With HSE06 on r2SCAN+rVV10 geometries, we obtain for cubic zinc-blende Al₀.₇₅Sc₀.₂₅N with 50% of the cations substituted by Ga (unstressed, disorder represented by a single Ga₂₄Sc₁₂Al₁₂N₄₈ quasirandom cell) (remark: not checked against measurements) a highest filled level relative to the wurtzite phase's (aligned at the anions) of -0.20 eV and a lowest empty level relative to the wurtzite phase's (aligned at the anions) of -0.19 eV.